Simulation summary

compound, space group, case, functional, result
ZrSnSe2S2, P2/m, "sheet, 1 layer", LDA, calculated band gap 0.00 eV
chalcopyrite MgSnAs2, I-42d, -, PBE, atomic volume 28.6 Å³/atom